Calculated properties

a free-standing (011) film of 8 cation layers cut from polar orthorhombic (Pca21) Hf0.5Zr0.5O2, polar axis c, Hf and Zr in alternate planes, with 2 × (F⁻ added on the positive face and O replaced by F on the negative face) per 37 Å² cell
functional: LDA on r2SCAN+rVV10 geometries
remark: not checked against measurements; includes the effect of the field from its faces' net charge; it may have no barrier to the lower form; only metastable
slab excess energy over the bulk crystal and isolated HF and H₂O at 0 K, divided by the combined area of both faces: 0.737 J/m^2
energy with respect to the bulk monoclinic (P21/c) phase and isolated HF and H₂O molecules at 0 K: 258.8 meV per cation

a free-standing (101) film of 5 cation layers cut from polar orthorhombic (Pca21) ZrO2, polar axis c, bare
functional: r2SCAN+rVV10
remark: not checked against measurements; includes the effect of the field from its faces' net charge; it may have no barrier to the lower form; only metastable
surface excess energy per unit area relative to the parent crystal, averaged over both sides: 2.017 J/m^2
excess energy over the monoclinic bulk crystal (space group P21/c): 968.6 meV per cation
E_rel with respect to the lowest minimum located for this film: 26 meV per cation